Simulation summary

- CdBi2O6 (space group P321): DFT (r2SCAN) density 8.32 g/cm³, energy above competing phases 37 meV/atom, cohesive energy 3.51 eV/atom
- B1 MgO: hybrid DFT (HSE06) calculated least direct gap 6.56 eV, density 3.61 g/cm³, energy above competing phases -1504 meV/atom [experiment: band gap 7.77 eV, density 3.6 g/cm³ (periclase, cubic)]